Calculated properties

MnV2O5 [#1] was studied in r2SCAN+U, where its net magnetic moment equals 0.88 μB per atom.
Within r2SCAN+rVV10, Ba2PBr [P63/mmc] is found to have a net magnetic moment of 0.00 μB per atom.
Within r2SCAN, LuZrNi4 [#216] is found to have a net magnetic moment of 0.00 μB per atom.
Ba3LaSb3 [#161] was studied in r2SCAN, where its net magnetic moment equals 0.00 μB per atom.
TiPO3F3 [#29] was studied in r2SCAN+rVV10, where its net magnetic moment equals 0.00 μB per atom.
Within r2SCAN, iron(II) molybdate (FeMoO4) [#216] is found to have a net magnetic moment of 0.67 μB per atom.
cubic Laves phase HfCr2 was studied in PBE, where its net magnetic moment equals 0.00 μB per atom.
Ca2Co4GaP3 [Amm2] was studied in r2SCAN, where its net magnetic moment equals 0.00 μB per atom.
Na2PdS2 [#36] was studied in r2SCANh, where its net magnetic moment equals 0.00 μB per atom.
chromium(III) fluoride (CrF3) [#194] was studied in PBE, where its net magnetic moment equals 0.00 μB per atom.
Within rev-vdW-DF2, NaOs2O2Br6 [#71] is found to have a net magnetic moment of 0.00 μB per atom.
Within r2SCAN, CsYS2 [R-3m] is found to have a net magnetic moment of 0.00 μB per atom.
MnFeBeB [Pmc21] was studied in r2SCAN, where its net magnetic moment equals 1.03 μB per atom.
B4H4S6 [P-1] was studied in r2SCAN+D4, where its net magnetic moment equals 0.00 μB per atom.
Within r2SCAN+rVV10, Na2PtO3 [#12] is found to have a net magnetic moment of 0.00 μB per atom.
Within r2SCAN, potassium molybdate (K2MoO4) [#88] is found to have a net magnetic moment of 0.00 μB per atom.
manganese(III) fluoride (MnF3) [#12] was studied in r2SCAN+U, where its net magnetic moment equals 0.00 μB per atom.
SnBiAsTe [#160] was studied in r2SCAN+rVV10, where its net magnetic moment equals 0.00 μB per atom.
Na2Pt2In [#164] was studied in r2SCAN, where its net magnetic moment equals 0.00 μB per atom.
Within r2SCAN+U, FeCrI2F2 [I4122] is found to have a net magnetic moment of 0.00 μB per atom.
Within r2SCAN, Al2TiVO6 [#148] is found to have a net magnetic moment of 0.00 μB per atom.
hafnium triiodide (HfI3) [#12] was studied in HSE06, where its net magnetic moment equals 0.00 μB per atom.
Within PBE, VGeSi [#62] is found to have a net magnetic moment of 0.00 μB per atom.
Mg7Mn [#229] was studied in r2SCAN, where its net magnetic moment equals 0.48 μB per atom.